DFT results

r2SCAN gives Cu10Ge3 (P6_3/m, hexagonal) an enthalpy of formation of 0.06 eV per atom.

r2SCAN predicts that Sc3Pd7 (C2/m, monoclinic) has an enthalpy of formation of -0.90 eV per atom.

r2SCAN predicts that CrFe14Si (Cmmm, orthorhombic) has an enthalpy of formation of -0.03 eV per atom.

r²SCAN+U predicts that SnNbMoO6 (P4_2nm, tetragonal) has an enthalpy of formation of -2.37 eV per atom.

r²SCAN+U predicts that NaFeP2O7 (P2_1/c, monoclinic) has an enthalpy of formation of -2.37 eV per atom.

r2SCAN predicts that Na6RuF12 (P-1, triclinic) has an enthalpy of formation of -2.48 eV per atom.

r2SCAN predicts that Nb3Ru4Ga (R-3m, rhombohedral) has an enthalpy of formation of -0.39 eV per atom.

r2SCAN predicts that CsBrF4 (C2/c, monoclinic) has an enthalpy of formation of -1.75 eV per atom.

r2SCAN gives NaN2HO6 (C2/c, monoclinic) an enthalpy of formation of -0.70 eV per atom.

r2SCAN gives EuPdIn (P-62m, hexagonal) an enthalpy of formation of -0.77 eV per atom.

r2SCAN gives Ni3PtGe4 (Pm) an enthalpy of formation of -0.31 eV per atom.

r²SCAN+rVV10 predicts that Ba2HfSe3S (Immm, orthorhombic) has an enthalpy of formation of -2.13 eV per atom.

r2SCAN gives Rb2MgH2F2 (I4/mmm, tetragonal) an enthalpy of formation of -1.83 eV per atom.

r²SCAN+U predicts that NaCoFeF6 (P-31c, trigonal) has an enthalpy of formation of -2.63 eV per atom.

r2SCAN gives SrPt3Sn2 (P6/mmm, hexagonal) an enthalpy of formation of -0.67 eV per atom.

r2SCAN gives YHfNi2P2 (P63/mmc) an enthalpy of formation of -1.24 eV per atom.

r2SCAN predicts that Pd7InBi2P2 (I4/mmm) has an enthalpy of formation of -0.42 eV per atom.

r2SCAN gives RaAg2O4 (I4_1/a, tetragonal) an enthalpy of formation of -1.02 eV per atom.

r2SCAN predicts that Na4MgNp3N8 (R-3m) has an enthalpy of formation of -0.97 eV per atom.

r²SCAN+rVV10 predicts that CdZn2PBr3 (Pm, monoclinic) has an enthalpy of formation of -0.74 eV per atom.

r2SCAN gives Ti4GaAsN2 (P-6m2, hexagonal) an enthalpy of formation of -1.35 eV per atom.

r2SCAN predicts that Na2CuSi4O10 (P-1, triclinic) has an enthalpy of formation of -2.59 eV per atom.

r2SCAN gives Hf2ZrPdCu2Al3 (Amm2, orthorhombic) an enthalpy of formation of -0.59 eV per atom.

r2SCAN gives WNiRh2 (I4/mmm, tetragonal) an enthalpy of formation of -0.18 eV per atom.